DFT results

Compound; Symmetry; Functional; Result
Ba1 Ca1 F7 Mn1; P21/c; r2SCAN+U; "average partial charge on barium by Bader partitioning 1.76 e; average partial charge on calcium by Bader partitioning 1.69 e; average partial charge on manganese by Bader partitioning 2.03 e; average partial charge on fluorine by Bader partitioning -0.78 e"
Cr1 Ni1 O5 P1; C2/c; r2SCAN+U; "hull distance 0.0 meV per atom; density ρ 4.31 g cm⁻³"
SrNpO2(SeO3)2; P-1; hybrid DFT (HSE06); computed band gap 3.16 eV
S3 Se1 V2; Pm; r2SCAN+rVV10; local magnetic moment on Se -0.14 Bohr magnetons
Sr3Mn2O7; I4/mmm; r2SCAN+U; ab-plane effective electron mass 0.28 m₀
Cr1 F6 Fe1 Tl1; Cc; hybrid DFT (HSE06); "computed minimum vertical gap between the valence and conduction bands 3.97 eV; computed Eg^SOC 3.29 eV"
NbWCr2; Fm-3m; DFT (r2SCAN); "d ln μ/d ln V of the magnetic moment μ 11.0; bulk modulus (K) 233 GPa"
Al6 Au2 Pd1; Immm; DFT (r2SCAN); "elastic modulus c11 180 GPa; elastic modulus c12 97.2 GPa; elastic modulus c13 76.9 GPa; elastic modulus c22 161 GPa; elastic modulus c23 97.4 GPa; elastic modulus c33 180 GPa"